Computed values

formula & space group & method & result \\
\hline
AsBeCaH & R-3m & r²SCAN & electrons per atom (filled shells, As 4s) 1.4; band centre from the valence band top (filled shells, As 4s) -10.50 eV; electrons per atom (filled shells, As 4p) 4.2; band centre from the valence band top (filled shells, As 4p) -2.16 eV; electrons per atom (filled shells, H 1s) 1.3; band centre from the valence band top (filled shells, H 1s) -4.91 eV \\
SeSr2Te & P4/mmm & r2SCAN+rVV10 & electrons per atom (filled shells, Te 5s) 1.8; band centre from the valence band top (filled shells, Te 5s) -9.77 eV; electrons per atom (filled shells, Te 5p) 5.5; band centre from the valence band top (filled shells, Te 5p) -1.35 eV; electrons per atom (filled shells, Se 4p) 5.5; band centre from the valence band top (filled shells, Se 4p) -1.17 eV \\